Computed values

## C10H10CoN12O2 in P21/c
r2SCAN+rVV10 results
splitting between the top valence band and the next same-spin band: 0.00 eV
magnitude of the VBM offset between spin channels: 0.21 eV

## C4HF3N2O in P21/c
r2SCAN+rVV10 results
electric field gradient V_zz at H: 2.45 ×10²¹ V/m²
EFG asymmetry parameter η at the H site: 0.21
magnitude of e²qQ/h at the H site: 0.170 MHz
highest NQR transition frequency for H: 0.136 MHz
electric field gradient V_zz at O: -12.4 ×10²¹ V/m²
EFG asymmetry parameter η at the O site: 0.81